First-principles data

According to PBEsol, NaAg2ScCl6 (R-3) has a cell volume per atom of 23.3 Å3/atom.